{"compound": "SnTiSb", "space_group": "Fddd", "method": "r2SCAN meta-GGA", "ρλ product along the least favorable axis [×10⁻¹⁶ Ω m²]": 27.8}
{"compound": "Zr3SiO", "space_group": "Cmcm", "method": "r2SCAN meta-GGA", "reflectivity at 450 nm [%]": 45, "reflectivity at 550 nm [%]": 52, "reflectivity at 633 nm [%]": 51, "reflectivity at 650 nm [%]": 51}
{"compound": "AlZn2IrSc4", "space_group": "R-3m", "method": "r2SCAN meta-GGA", "atomic volume [Å^3/atom]": 18.1}
{"compound": "MgCuSbSe3", "space_group": "P21/m", "method": "r2SCAN meta-GGA", "σ_abs/V for a small spherical nanoparticle in water at λ = 400–700 nm [μm²/μm³]": 6.5, "σ_abs/V for a small spherical nanoparticle in water at λ = 700–1350 nm [μm²/μm³]": 2.0}
{"compound": "LaMgAg2Al", "space_group": "I-4m2", "method": "r2SCAN meta-GGA", "σ_abs/V for a small spherical nanoparticle in water at λ = 400–700 nm [μm²/μm³]": 26, "σ_abs/V for a small spherical nanoparticle in water at λ = 700–1350 nm [μm²/μm³]": 5.7}
{"compound": "Pt3Fr2Te4", "space_group": "Fmmm", "method": "r2SCAN+rVV10", "m*_DOS (electrons) [m_e]": 1.4, "CB effective density of states at 300 K [cm⁻³]": 4.2e+19, "energy distance from the lowest conduction band to the next [eV]": 0.46, "effective mass of a hole (m*h) [m_e]": 0.93, "density-of-states mass md* for holes [m_e]": 2.0, "effective valence band density of states (300 K) [cm⁻³]": 7.3e+19}
{"compound": "ScHf2Ir4Zn", "space_group": "R-3m", "method": "r2SCAN meta-GGA", "absorptive part of the interband relative permittivity at 3 eV": 12, "absorptive part of the interband relative permittivity at 5 eV": 17}
{"compound": "LaSnS", "space_group": "P4/nmm", "method": "r2SCAN+rVV10", "mean imaginary part of the interband dielectric function from 800 to 2500 nm": 5.6}
{"compound": "PbCs2F4", "space_group": "I4/mmm", "method": "r2SCAN meta-GGA", "ab-plane hole mass [m_e]": 0.42}
{"compound": "PuEuBa2O6", "space_group": "P21/c", "method": "r2SCAN+U", "enthalpy of formation [eV/atom]": -3.22}
{"compound": "Ga2Ag", "space_group": "P4/mmm", "method": "r2SCAN meta-GGA", "CIE 1976 lightness": 87, "CIELAB a*": -1, "CIELAB b*": -3, "CIELAB chroma": 3}
{"compound": "UAc2NaS6", "space_group": "R3", "method": "r2SCAN+rVV10", "calculated minimum direct band gap [eV]": 1.50, "calculated Eg^SOC [eV]": 1.27}
{"compound": "CoSrF5", "space_group": "C2/c", "method": "r2SCAN+U", "bandgap pressure coefficient αP [meV/GPa]": -2.0, "calculated dE_g/d ln V [eV]": 0.12, "calculated slope of the minimum direct gap vs. ln(V/V0) [eV]": 0.16, "d ln μ/d ln V of the magnetic moment μ": 0.02, "bulk modulus (K) [GPa]": 62.8}
{"compound": "AgRu2Y3", "space_group": "P4/mmm", "method": "r2SCAN meta-GGA", "elastic constant C11 [GPa]": 181, "elastic constant C12 [GPa]": 41.1, "elastic constant C13 [GPa]": 65.6, "elastic constant C33 [GPa]": 130, "elastic constant C44 [GPa]": 36.7, "elastic constant C66 [GPa]": 32.6}
{"compound": "TiAg6F12", "space_group": "R-3", "method": "r2SCAN meta-GGA", "4d orbital population per Ag atom (occupied states)": 9.7, "silver 4d band centre (filled states only, Fermi level at zero) [eV]": -1.72, "3d orbital population per Ti atom (occupied states)": 1.7, "titanium 3d band centre (filled states only, Fermi level at zero) [eV]": -5.76, "2p orbital population per F atom (occupied states)": 5.6, "fluorine 2p band centre (filled states only, Fermi level at zero) [eV]": -4.45}
{"compound": "Sc2Ac2Si2C", "space_group": "I4/mmm", "method": "r2SCAN meta-GGA", "atomic volume [Å^3/atom]": 24.4}
{"compound": "HfCrF6", "space_group": "I4/mmm", "method": "HSE06 hybrid DFT", "calculated band gap Eg [eV]": 3.89}
{"compound": "FeEr3Ge3", "space_group": "Cmcm", "method": "r2SCAN meta-GGA", "ρλ product along the least favorable axis [×10⁻¹⁶ Ω m²]": 39.0, "spin polarization P of the electric current [%]": 32}
{"compound": "HfCeLi2Se4", "space_group": "P2/m", "method": "r2SCAN meta-GGA", "magnitude of ms(Ce) with SOC [Bohr magnetons]": 1.04, "magnitude of ms(Hf) with SOC [Bohr magnetons]": 0.17, "net spin magnetic moment including spin–orbit interaction [μB per formula unit]": 1.49}
{"compound": "Ta2TiC3", "space_group": "Immm", "method": "r2SCAN meta-GGA", "density of states at the Fermi level [per eV per atom]": 0.29}
{"compound": "ordered Rb0.5Na0.5AlSi", "space_group": "P4mm", "method": "r2SCAN meta-GGA", "σ_abs/V for a small spherical nanoparticle in water at λ = 400–700 nm [μm²/μm³]": 7.0, "σ_abs/V for a small spherical nanoparticle in water at λ = 700–1350 nm [μm²/μm³]": 1.6}
{"compound": "SnPd6Sr2B", "space_group": "R-3m", "method": "r2SCAN meta-GGA", "reflectivity at 450 nm [%]": 45, "reflectivity at 550 nm [%]": 57, "reflectivity at 633 nm [%]": 51, "reflectivity at 650 nm [%]": 50}
{"compound": "Hf2SrBa2O7", "space_group": "I4/mmm", "method": "r2SCAN meta-GGA", "mean net atomic charge of Ba from Bader analysis [e]": 1.54, "mean net atomic charge of Sr from Bader analysis [e]": 1.65, "mean net atomic charge of Hf from Bader analysis [e]": 2.67, "mean net atomic charge of O from Bader analysis [e]": -1.44}
{"compound": "RhTb7I12", "space_group": "R-3", "method": "r2SCAN+rVV10", "me* [m_e]": 2.50}